{"formula": "yttrium copper oxide (YCu₂O₄)", "sg": "C2/c, no. 15", "xc": "r2SCAN+U", "formation energy [eV/atom]": -1.93}
{"formula": "Ga5Al7O16", "sg": "R3m", "xc": "DFT (r2SCAN)", "formation energy [eV/atom]": -2.71}
{"formula": "AlSi₄C₄N", "sg": "R3m, no. 160", "xc": "hybrid DFT (HSE06)", "formation energy [eV/atom]": -0.49}
{"formula": "potassium cobalt arsenide (K₃Co₄As₄)", "sg": "I-43m, no. 217", "xc": "DFT (r2SCAN)", "formation energy [eV/atom]": -0.19}
{"formula": "lithium magnesium oxide (LiMgO)", "sg": "P-3m1, no. 164", "xc": "DFT (r2SCAN)", "formation energy [eV/atom]": -1.80}
{"formula": "CuSbTe₂", "sg": "Cmc2₁, no. 36", "xc": "r2SCAN+rVV10", "formation energy [eV/atom]": -0.05}
{"formula": "Ba2Ta5Nb10O32", "sg": "R3", "xc": "DFT (r2SCAN)", "formation energy [eV/atom]": -2.96}
{"formula": "CaHf₅TiTaCo₇Sb₈", "sg": "R3m, no. 160", "xc": "DFT (r2SCAN)", "formation energy [eV/atom]": -0.66}
{"formula": "lanthanum beryllium aluminum oxide (La₂BeAl₂O₇)", "sg": "P-42₁m, no. 113", "xc": "hybrid DFT (HSE06)", "formation energy [eV/atom]": -3.28}
{"formula": "Li₃MgZrNb₃W₄O₂₄", "sg": "R3, no. 146", "xc": "DFT (r2SCAN)", "formation energy [eV/atom]": -2.66}
{"formula": "yttrium tungsten oxide (Y₂W₃O₁₂)", "sg": "C2/c, no. 15", "xc": "r2SCAN0", "formation energy [eV/atom]": -2.77, "measured": "Y2W3O12 (Pbcn): formation enthalpy -4740 kJ/mol"}
{"formula": "tin oxide (SnO)", "sg": "Pbca, no. 61", "xc": "r2SCAN+rVV10", "formation energy [eV/atom]": -1.41, "measured": "SnO (P4/nmm): formation enthalpy -280.7 kJ/mol (298 K)"}
{"formula": "CaAg₂GeTe₄", "sg": "I-42m, no. 121", "xc": "DFT (r2SCAN)", "formation energy [eV/atom]": -0.48}
{"formula": "zirconium carbide (Zr₂C)", "sg": "R-3m, no. 166", "xc": "DFT (r2SCAN)", "formation energy [eV/atom]": -0.72}
{"formula": "Ba3LaTi4O12", "sg": "Im-3m", "xc": "r2SCAN+U", "formation energy [eV/atom]": -3.46}
{"formula": "ordered Zr₀.₂₅Ti₀.₇₅N", "sg": "Cmmm, no. 65", "xc": "DFT (r2SCAN)", "formation energy [eV/atom]": -1.90}
{"formula": "silver antimonide (Ag₅Sb₂)", "sg": "R-3m, no. 166", "xc": "rev-vdW-DF2", "formation energy [eV/atom]": 0.10}
{"formula": "platinum titanium oxide (Pt₂TiO₆)", "sg": "C2/m, no. 12", "xc": "r2SCAN+U", "formation energy [eV/atom]": -1.55}
{"formula": "tin oxide (SnO₂)", "sg": "Fd-3m, no. 227", "xc": "r2SCAN+rVV10", "formation energy [eV/atom]": -1.31, "measured": "SnO2 (P42/mnm): formation enthalpy -138.1 kcal/mol (291 K)"}
{"formula": "aluminum telluride (Al₇Te₁₀)", "sg": "R32, no. 155", "xc": "r2SCAN+rVV10", "formation energy [eV/atom]": -0.52}
{"formula": "magnesium hafnium germanide (Mg₂Hf₃Ge₃)", "sg": "P6₃/mcm, no. 193", "xc": "DFT (r2SCAN)", "formation energy [eV/atom]": -0.46}
{"formula": "MgHfTeO6", "sg": "P42nm", "xc": "DFT (r2SCAN)", "formation energy [eV/atom]": -2.46}
{"formula": "palladium beryllium boride (Pd₂Be₃B)", "sg": "R-3m, no. 166", "xc": "DFT-LDA", "formation energy [eV/atom]": -0.28}
{"formula": "ordered Hf₀.₈₇₅Zr₀.₁₂₅O₂", "sg": "P1, no. 1", "xc": "DFT (r2SCAN)", "formation energy [eV/atom]": -3.77}
{"formula": "lithium gallium titanium oxide (LiGaTi₂O₆)", "sg": "P-31m, no. 162", "xc": "DFT (r2SCAN)", "formation energy [eV/atom]": -2.71}
{"formula": "OsPS", "sg": "P2₁/c, no. 14", "xc": "r2SCAN+rVV10", "formation energy [eV/atom]": -0.58}
{"formula": "ordered Hf₀.₂₅Zr₀.₇₅O₂", "sg": "I-42m, no. 121", "xc": "DFT (r2SCAN)", "formation energy [eV/atom]": -3.73}
{"formula": "ordered Ta₀.₅Nb₀.₅N", "sg": "P-6m2, no. 187", "xc": "DFT (r2SCAN)", "formation energy [eV/atom]": -1.34}
{"formula": "ZnSi₃P₂", "sg": "I-4m2, no. 119", "xc": "hybrid DFT (HSE06)", "formation energy [eV/atom]": -0.20}
{"formula": "potassium niobium telluride (KNbTe₂)", "sg": "P6₃/mmc, no. 194", "xc": "r2SCAN+rVV10", "formation energy [eV/atom]": -0.80}
{"formula": "Sc-Ti-Cu compound ScTiCu₃", "sg": "I4mm, no. 107", "xc": "DFT (r2SCAN)", "formation energy [eV/atom]": -0.15}
{"formula": "Ti-Al compound TiAl₉", "sg": "Cmmm, no. 65", "xc": "DFT (r2SCAN)", "formation energy [eV/atom]": -0.15}